Simulation summary

the study of adsorption in HSE06 (starting from r2SCAN's structures) gives the (100) surface of Y2Mo4O15 (P21/c) a ΔE_H* (HSE06) of -0.13 eV.
the study of adsorption in HSE06 (starting from r2SCAN's structures) predicts that the (10-10) surface plane of InHf3N2 (P63/mmc, hexagonal) has a ΔE_H* (HSE06) of -0.754 eV.
the study of adsorption in HSE06 (starting from r2SCAN's structures) gives the (110) surface plane of ScHfRu2 (Fm-3m, cubic) a ΔE_H* (HSE06) of -1.253 eV.
the study of adsorption in HSE06 (starting from r2SCAN's structures) gives the (010) surface plane of Nb3C2 (Immm, orthorhombic) a ΔE_H* (HSE06) of -1.12 eV, a ΔE_Cl* (HSE06) of -2.59 eV and a difference in adsorption energies (H minus Cl) at the HSE06 level of 1.47 eV.
the study of adsorption in HSE06 (starting from r2SCAN's structures) predicts that the (10-10) surface plane of 2H delafossite copper aluminum oxide has a ΔE_H* (HSE06) of 1.14 eV.
the study of adsorption in HSE06 (starting from r2SCAN's structures) predicts that the (101) surface of La2ReO5 (I4/m) has a ΔE_H* (HSE06) of -0.27 eV.
the study of adsorption in HSE06 (starting from r2SCAN's structures) gives the (001) surface plane of Zr4AlGe7 (I-4m2, tetragonal) a ΔE_H* (HSE06) of 0.32 eV, a ΔE_ads(OH) at the HSE06 level of -0.255 eV and a HSE06-calculated ΔE_H* − ΔE_OH* of 0.58 eV.
the study of adsorption in HSE06 (starting from r2SCAN's structures) gives the (010) surface plane of MoGa2 (Cmcm, orthorhombic) a ΔE_H* (HSE06) of -0.31 eV, a ΔE_S* (HSE06) of -1.17 eV and a difference in adsorption energies (H minus S) at the HSE06 level of 0.86 eV.
the study of adsorption in HSE06 (starting from r2SCAN's structures) predicts that the (110) surface of half-Heusler MgNiSb (F-43m) has a ΔE_H* (HSE06) of -0.48 eV.
the study of adsorption in HSE06 (starting from r2SCAN's structures) predicts that the (001) surface plane of Ti2Nb3B6 (Amm2, orthorhombic) has a ΔE_H* (HSE06) of -1.18 eV.
the study of adsorption in HSE06 (starting from r2SCAN's structures) gives the (210) surface plane of MgIn2GeN4 (Pmn21, orthorhombic) (slab: large) a ΔE_H* (HSE06) of -1.64 eV.
the study of adsorption in HSE06 (starting from r2SCAN's structures) gives the (102) surface plane of CuBe2GaTe4 (I-42m, tetragonal) (remark: at this coverage) a ΔE_H* (HSE06) of 0.51 eV.